DFT results

A defect pair of oxygen-site chlorine and zirconium-site hafnium in monoclinic ZrO<sub>2</sub> [P2<sub>1</sub>/c] (charge 0, spin 1/2, on the O site with 3 Zr at a mean 2.09 Å, about C1 symmetry, nucleus: Zr with 7 O at 2.06 to 2.29 Å, 3.12 Å from the atom with the most spin) was studied in hybrid DFT (HSE06) (remark: hardly checked against measurements for such a metal; much of the isotropic part may be the PAW potential's error; the isotropic part is numerically unsure by about 3 MHz; the orbital term is left out, and may be large; the isotropic part lacks core polarization), where its smallest-magnitude principal value of the ⁹¹Zr hyperfine tensor equals 16.2 MHz, its A(⁹¹Zr) principal value (middle in magnitude) equals 32.6 MHz and its ⁹¹Zr principal hyperfine coupling constant of largest magnitude equals 40.1 MHz.
A defect pair of an oxygen vacancy and the hydrogen interstitial in ZrSiO<sub>4</sub> [I4<sub>1</sub>/amd] (charge -2, spin 1/2, about C1 symmetry, nucleus: Zr with 1 H at 2.02 Å and 7 O at 2.11 to 2.33 Å, 3.15 Å from the atom with the most spin) was studied in hybrid DFT (HSE06) (remark: hardly checked against measurements for such a metal; much of the isotropic part may be the PAW potential's error; the isotropic part is numerically unsure by about 3 MHz; the orbital term is left out, and may be large; the isotropic part lacks core polarization), where its smallest-magnitude principal value of the ⁹¹Zr hyperfine tensor equals 0.15 MHz, its A(⁹¹Zr) principal value (middle in magnitude) equals -7.14 MHz and its ⁹¹Zr principal hyperfine coupling constant of largest magnitude equals -31.7 MHz.
Within hybrid DFT (HSE06), a defect pair of zirconium-site lanthanum and hafnium-site tungsten in ordered Hf<sub>0.5</sub>Zr<sub>0.5</sub>O<sub>2</sub> [Pc] (polar orthorhombic phase, Hf and Zr in alternate (001) planes, charge -2, spin 3/2, about C1 symmetry, nucleus: Zr with 7 O at 2.05 to 2.22 Å, 3.48 Å from the atom with the most spin) (remark: hardly checked against measurements for such a metal; the isotropic part is numerically unsure by about 3 MHz; the isotropic part lacks core polarization) is found to have a smallest-magnitude principal value of the ⁹¹Zr hyperfine tensor of -4.31 MHz, an A(⁹¹Zr) principal value (middle in magnitude) of -4.72 MHz and a ⁹¹Zr principal hyperfine coupling constant of largest magnitude of -5.49 MHz.